First-principles data

formula	case	method	⟨d(N-Mo)⟩ to the surface before the kick [Å]	QTAIM charge of the kicked N atom prior to the kick [e]	mean Bader charge ⟨q_Mo⟩ of its bonding partners before the recoil [e]
initially bare Mo(100), then modified (added N: 15.2 per nm²)	recoil ejection of N from the surface, kick along the outward normal to the N atom, which has 3 N-Mo bonds to the surface and is outermost, 0.79 nm² cell at 0 K	r²SCAN	2.01	-1.19	1.17